Simulation summary

bare Ta(110), B atom (in B2H4; bonded to 2 H and B, and to 3 Ta of the surface; one of 2 alike) of reacted B2H6 (split into 2 × BH2 (on Ta) and 2 × H (on Ta)), coverage 0.81 per nm² / r²SCAN+rVV10 (remark: other products may be lower) / minimum bond distance r_min(B–H) 1.20 Å / distance from B to its farthest bonded H neighbor 1.33 Å / bond distance R(B–B) 1.88 Å / shortest B–Ta bond length to the surface 2.28 Å / d_max(B–Ta) to the surface 2.47 Å / perpendicular height above the outermost heavy atom of the adsorbate-free substrate 1.6 Å
HfO2(001) (monoclinic, clean surface), B atom (in BH4; bonded to 4 H, and to Hf of the surface) of reacted B2H6 (split into BH2 (on Hf and O) and BH4 (on Hf)), surface coverage 0.95 nm⁻² / r²SCAN+rVV10 (remark: the surface is metastable, as it has a lower form; other products may be lower) / minimum bond distance r_min(B–H) 1.19 Å / distance from B to its farthest bonded H neighbor 1.24 Å / adsorbate–substrate bond distance d(B–Hf) 2.32 Å / perpendicular height above the outermost heavy atom of the adsorbate-free substrate 1.0 Å